Simulation summary

According to MS1, CsRbTe (space group F$\bar{4}$3m, No. 216) has a volume per atom of 57.8 Å³ per atom. At the r2SCAN+SOC level, PtCd3 (space group C2/m) shows a volume per atom of 18.7 Å³ per atom. At the OFR2 level, Ru$_{2}$B (space group Pnnm, No. 58) shows a volume per atom of 11.6 Å³ per atom. At the PBEsol level, Mg3ZrTi2Pd6 (space group Immm) shows a volume per atom of 15.9 Å³ per atom. At the r2SCAN+D3(BJ) level, HgAt2 (space group Cmc21) shows a volume per atom of 42.5 Å³ per atom. According to TM, Bi$_{2}$AsS$_{2}$ (space group C2/m, No. 12) has a volume per atom of 25.1 Å³ per atom. At the PBEsol+D3(BJ) level, ordered CsNa$_{0.5}$Li$_{0.5}$Te (space group P$\bar{4}$m2, No. 115) shows a volume per atom of 34.3 Å³ per atom. According to HSE06, Fe$_{3}$Pt$_{6}$MnNi$_{2}$ (space group C2/m, No. 12) (remark: not the ground state) has a volume per atom of 14.1 Å³ per atom. According to HISS, PtPdSn4 (space group P4/mmm) has a volume per atom of 22.4 Å³ per atom. According to HSE06, Cd$_{3}$Zn$_{3}$S$_{2}$Se$_{4}$ (space group P3m1, No. 156) has a volume per atom of 24.9 Å³ per atom. According to r²SCAN, Sc6YGaO12 (space group R-3) has a volume per atom of 12.0 Å³ per atom. According to LDA, Mn$_{2}$CoGe (space group F$\bar{4}$3m, No. 216) (-2% biaxial strain in the (001) plane) has a volume per atom of 10.9 Å³ per atom. According to LDA, ordered CaIn$_{0.5}$Ga$_{0.5}$N (space group P4mm, No. 99) has a volume per atom of 16.2 Å³ per atom. According to PET-OMAD-S (machine-learned potential), HfK2PbTe4 (space group P2/m) (under 0.5 GPa) has a volume per atom of 33.4 Å³ per atom. According to r2SCAN+D3(BJ), Ga2S2BrI (space group Pmm2) has a volume per atom of 25.0 Å³ per atom. According to HSE06+D3(BJ), AsSe$_{2}$S$_{3}$F (space group P1, No. 1) (remark: doubtful: it relaxed to a cell whose proportions differ from the given one's by over 8%) has a volume per atom of 23.6 Å³ per atom. At the HSE06 level, Sc2InN3 (space group Immm) (at 5 GPa) shows a volume per atom of 11.5 Å³ per atom. At the CAM-B3LYP level, PbYAgS2Se (space group Cmcm) shows a volume per atom of 25.0 Å³ per atom. According to HSE06, GaB2NAs2 (space group P3m1) has a volume per atom of 13.0 Å³ per atom. At the TM level, Sr$_{4}$GeS$_{5}$ (space group I4, No. 79) (at 4 GPa) shows a volume per atom of 24.4 Å³ per atom. According to r²SCAN, InNiO$_{2}$ (space group C2/m, No. 12) has a volume per atom of 12.1 Å³ per atom. According to MS0, IrNiCu (space group I4mm) has a volume per atom of 11.9 Å³ per atom. According to SCAN+rVV10, BaHfS3 (space group R-3c) has a volume per atom of 24.2 Å³ per atom. According to SCAN, SiN2 (space group Pa-3) has a volume per atom of 7.3 Å³ per atom.